| Compound | Symmetry | System | Theory | Remark | Semilocal ionization energy [eV] | Electron affinity χ from a semilocal functional [eV] | measured |
|---|---|---|---|---|---|---|---|
| (0001) corundum-type Mg$_4$Ta$_2$O$_9$ surface | - | - | r²SCAN | - | 5.71 | 0.86 | - |
| (102) tetragonal AgCd$_2$AlS$_4$ surface | I-42m | - | r²SCAN | - | 6.27 | 4.46 | - |
| (110) orthorhombic ScSbO$_4$ surface | Pnc2 | - | r2SCAN+rVV10 | a learned potential puts a cut that couldn't be used 0.38 J/m² lower | 7.07 | 3.82 | - |
| (110) tetragonal CdZn$_3$O$_4$ surface | I-42m | - | r2SCAN+rVV10 | from the mean of two faces 0.5 eV apart | 5.97 | 5.31 | - |
| (100) monoclinic Ag$_2$Nb$_3$O$_7$F$_3$ surface | P2$_1$ | - | r²SCAN | - | 8.31 | 6.25 | - |
| Be2Au4O5(OH)3F3 | P21/m | (001) surface | r2SCAN+rVV10 | - | 8.86 | 7.16 | - |
| (100) tetragonal Pb$_3$Hf$_5$Si$_8$O$_{32}$ surface | P-4m2 | - | r2SCAN+rVV10 | - | 8.20 | 6.13 | - |
| (01-12) rhombohedral TlCl$_3$ surface | R-3c | - | r2SCAN+rVV10 | - | 8.39 | 7.10 | - |
| (001) orthorhombic CsSH surface | Pnna | - | r²SCAN | about 0.3 eV more on a face of like energy | 4.48 | 0.55 | - |
| (111) cubic CsY$_3$F$_{10}$ surface | Fm-3m | - | r2SCAN+rVV10 | - | 8.83 | 0.99 | - |
| (01-12) trigonal LiTm$_2$PS$_2$ surface | P-3m1 | against: TiO2 | r²SCAN | 4f levels left out | 4.68 | 3.75 | - |
| NaInGe2N4 | Pc | (010) surface, against: water | r²SCAN | - | 5.21 | 3.47 | - |
| (102) monoclinic PdGa$_{15}$O$_{17}$F$_{15}$ surface | P2 | - | r2SCAN+rVV10 | from the mean of two faces 0.7 eV apart | 7.54 | 6.58 | - |
| (311) orthorhombic PbTi$_2$O$_6$ surface | Pbcn | - | r2SCAN+rVV10 | about 0.6 eV less on a face of like energy | 7.81 | 5.51 | - |
| (100) orthorhombic perovskite LaYO$_3$ surface | - | - | r²SCAN | about 0.3 eV more on a face of like energy | 5.74 | 0.77 | - |
| (100) monoclinic TiSi$_6$(BH$_4$)$_4$F$_{24}$ surface | C2 | - | r2SCAN+rVV10 | - | 7.82 | 4.12 | - |
| Ga2O3 | P-3m1 | (0001) surface | r2SCAN+rVV10 | the crystal distorts in a learned potential | 8.78 | 7.83 | Ga2O3 (C2/m): electron affinity = 4 eV (approximate) |
| (111) monoclinic LuBiO$_4$ surface | P2$_1$/c | - | r2SCAN+rVV10 | about 0.5 eV less on a face of like energy; a learned potential puts a cut that couldn't be used 0.32 J/m² lower | 6.64 | 5.24 | - |
| Si9C9F | P-3m1 | (0001) surface | r2SCAN+rVV10 | - | 8.20 | 6.16 | - |
| NdRhO3 | P21/m | (100) surface | r2SCAN+rVV10 | about 1.9 eV less on a face of like energy; 4f levels left out | 4.60 | 3.64 | - |
| (100) orthorhombic CsLiO surface | Cmce | - | r2SCAN+rVV10 | - | 1.95 | -0.94 | - |
| (101) monoclinic Li$_2$VF$_6$ surface | P2/m | - | r²SCAN | - | 7.03 | 6.56 | - |
| (11-22) hexagonal Na$_2$Te surface | P6$_3$/mmc | against: water | r2SCAN+rVV10 | - | 4.90 | 2.63 | - |
| (001) monoclinic (H$_3$O)$_3$Cd$_3$(HCl)$_3$I$_6$ClF$_2$ surface | Cm | - | r²SCAN | - | 6.41 | 3.82 | - |